First-principles data

Crystal; Symmetry; Case; Method; Calculated electronic band gap [eV]
Ag3GaO8P2; No. 12; at the lattice parameters of Na3GaP2O8; r²SCAN; 2.0
Hg4SSe2Te; No. 38; -; GGA-PBEsol; 0.0
AlPd2Pt; No. 140; -; HSE; 0.0
BaLaPt4; F-43m; -; HSE; 0.0
CrFe4Pd; F-43m; -; r²SCAN; 0.0
Ca3S2Te; P-3m1; -2.25% biaxial strain in the (0001) plane; HSE; 1.8
HfSe2Te2Zr; No. 10; at the lattice parameters of ZrTiSe2Te2; HSE06+D3(BJ); 0.0
Ca3Ga2O6; No. 139; -; r²SCAN; 2.2
Y2RuPdZn; Imm2; on the lattice of Y2RuNiZn; HSEsol; 0.0
Cd2Cl7Tl3; No. 139; -; r²SCAN; 3.1
LiSe2Zr; No. 164; -; HSE; 0.0
Rb2AuCuSe2; C2/m; +1% uniaxial strain along [001]; HSE; 2.4